## adsorbate-free Ge(100) with buckled Ge-Ge dimers in a p(2×2) arrangement, surface Ge atom (bonded to 3 Ge, and to C of the adsorbate; 0.4 Å below the adsorbate-free surface's top heavy atom; one of 2 alike) beside the adsorbed product of the step AlMe2* → AlMe* + Me* (earlier: AlMe3 monomer dissociates at its bond to Me), adsorbed at a surface density of 0.78 × 10¹⁴ per cm²
r²SCAN on r²SCAN+rVV10 geometries results
remark: the product may have lower forms
Bader charge of Ge (ground state): 0.40 e
Bader charge of Ge (with the core hole, counting its charge): 0.07 e
range of the initial-state Ge 3d5/2 shifts over the like atoms (highest less lowest): 0.14 eV

## α-Al$_2$O$_3$ (space group R-3c), Ge$_\text{Al}$-Zn$_\text{Al}$ associate, charge 0, atom: Ge with 6 O at 1.89 to 1.91 Å, part of the defect
r²SCAN results
Bader charge of Ge (ground state): 2.53 e